- Al₃GaTi₂O₁₀ in Cm, #8: MACE-MPA-0 (machine-learned potential) shear modulus (Hill average) 81.32 GPa, Young's modulus (Hill average) 210.0 GPa, highest zone-centre vibration of the computed cell 844.4 cm⁻¹, energy of mixing from Al2TiO5 and Ga2TiO5 in the Cmcm structure 4.313 meV/atom, Poisson's ratio (Hill average) 0.291, longitudinal speed of sound in a polycrystal 8.387 km/s